Within revPBE, trigonal EuCd<sub>2</sub>P<sub>2</sub> [P-3m1] is found to have a Eu spin magnetic moment m<sub>s</sub> of 6.79 Bohr magnetons.
tetragonal EuIr<sub>2</sub>Si<sub>2</sub> [I4/mmm] was studied in BLYP, where its Eu spin magnetic moment m<sub>s</sub> equals 6.67 Bohr magnetons.